Calculated properties

* clean NiAl(110), ordered monolayer of the carboxylic acid C8H8O2 (R-COOH → RCOO* + ½ H2, R = benzyl), Γ = 4.33 molecules nm⁻², 2/cell: BEEF-vdW on rev-vdW-DF2 geometries (remark: this kind of calculation missed its lab check; such changes were mostly too negative) work function shift ΔΦ on coating -1.54 eV
* gaseous SnF3I, name: trifluoroiodotin: binary-encounter-Bethe (BEB) theory on Hartree-Fock orbitals with an ωB97M-V threshold (remark: this method missed its lab check) peak total electron-impact ionisation cross-section 9.74 Å²
* reaction vtms* → Si(CH3)2(CHCH2)* + CH3* on Al/Cu-terminated θ-CuAl2(101), vtms: vinyltrimethylsilane, SiC5H12: optB88-vdW//rev-vdW-DF2 (remark: the same calculation in rev-vdW-DF2 missed its lab check) activation energy from the adsorbed reactant 1.55 eV, transition-state energy referenced to the vapor-phase reactant 0.57 eV
* sinoite (Si2N2O), aluminum–phosphorus defect pair (Al_Si–P_Si), in the q = 0 charge state: r2SCAN ⟨q_Bader⟩ over 2 Si atoms at 3.3 Å from the defect centre 3.13 e, ⟨q_Bader⟩ over 2 Si atoms at 3.4 Å from the defect centre 3.12 e, ⟨q_Bader⟩ over 2 Si atoms at 3.9 Å from the defect centre 3.13 e, ⟨q_Bader⟩ over 2 Si atoms at 4.0 Å from the defect centre 3.13 e
* Nb2N (P-31m, No. 162), interstitial oxygen atom (O_i), ground-state configuration, O adjacent to 6 Nb and 2 N, O2 gas as the O reservoir: PBEsol on rescaled r2SCAN geometries (remark: not checked against measurements) solution energy without ZPE correction -2.61 eV, E_sol incl. r2SCAN ZPE -2.58 eV
* 3C-SiC (F-43m, No. 216), nickel-for-silicon substitution (Ni_Si), 3C polytype, charge 0, spin 1, about Cs symmetry, nucleus: C with 3 Si at 1.88 to 1.90 Å and 1 Ni at 1.96 Å, 1.96 Å from the atom with the most spin: DD-PBE0 on HSE06 geometries carbon-13 contact hyperfine coupling -3.66 MHz, b(¹³C) (where A∥ = a + 2b) -4.31 MHz, atomic spin population (Voronoi partitioning) -0.047 electrons
* gaseous PhCF3, name: trifluoromethylbenzene: G0W0@ωB97X-D3(BJ)//ωB97X-D3(BJ) (remark: not checked against measurements) BE of occupied level 17 (levels counted from the highest, degeneracies grouped) 20.5 eV, BE of occupied level 18 (levels counted from the highest, degeneracies grouped) 20.8 eV, BE of occupied level 19 (levels counted from the highest, degeneracies grouped) 23.0 eV, BE of occupied level 20 (levels counted from the highest, degeneracies grouped) 24.1 eV, BE of occupied level 21 (levels counted from the highest, degeneracies grouped) 25.8 eV, BE of occupied level 22 (levels counted from the highest, degeneracies grouped) 27.2 eV
* Cu on Si's site near the interface of pseudomorphic Si0.75Ge0.25 on Si(001), 2.0 Å into the Si from interface 1, at a site bonded to 4 Si: HSE06 (remark: one site in one model; this method missed its lab check) one third of the trace of the 63Cu hyperfine tensor A, atom with the most spin, charge state -2 -46.0 MHz